| compound | case | functional | remark | O K-edge XANES peak height (absolute cross section, peak 1 of 2) [Mb] | oxygen K-edge photoabsorption cross section at peak 2 of 2 [Mb] |
|---|---|---|---|---|---|
| amorphous indium zinc oxide with an atomic In:Zn ratio of 1:1 | O atom (neighbours Zn at 1.86 Å (which has 4 O), Zn at 2.00 Å (4 O), Zn at 2.02 Å (5 O), In at 2.09 Å (5 O)), quenched, defect-free, sample ID 6, 1 eV broadening applied, energy calibrant: measured ZnO peak | r2SCAN with half a core hole | not checked against measurements; a learned potential made the glass | 1.13 | 1.04 |